DFT results

Calculations on the (11-20) face of WC-type tantalum monoarsenide (t_film = 11.8 Å) with PBE (remark: doubtful: it includes the strain energy of another functional's geometry) yield a surface energy of 2.02 J/m2.